First-principles data

*CH3CH(CH3)OH → *CH3CH(CH2)OH + *H on CH2CHCH2*-precovered Ru(0001), 2.9 CH2CHCH2* nm⁻², periodic surface cell of 1.02 square nanometres | rev-vdW-DF2 (remark: this method missed its lab check on clean surfaces' barriers; any barrier to entering the layer is left out) | energy of the transition state relative to the gas-phase reactant 0.14 eV